Computed values

compound & symmetry & functional & ratio of coherence conductivity κ$_{c}$ to total lattice thermal conductivity κ$_{L}$ at 300 K (BTE with the r2SCAN functional) [%] & κ$_{L}$,max/κ$_{L}$,min (r2SCAN+vdW, 300 K) & minimum principal component of κ$_{ph}$(300 K) from the BTE at the r²SCAN level [W/m·K] & average frequency-normalised phonon broadening at 300 K from r2SCAN including dispersion interactions [%] & average lattice thermal conductivity at 300 K from the Boltzmann transport equation with r2SCAN [W/m·K] \\
\hline
BiCuO$_{2}$ & P2$_{1}$/m, no. 11 & Boltzmann equation in r2SCAN+rVV10 & 3.73 & 2.03 & 3.33 & 3.2 & 5.31 \\